Computed values

PBEsol on HSE06 geometries gives interstitial Fe in wurtzite GaN (P63mc) (charge +1, spin 3/2, about C3v symmetry, nucleus: Ga with 4 N at 1.86 to 2.09 Å and 1 Fe at 2.29 Å, 2.29 Å from the atom with the most spin, mean of 3 alike) a ⁶⁹Ga quadrupole coupling constant of -49.4 MHz and a net unpaired spin inside the atomic Voronoi polyhedron of -0.005 electrons.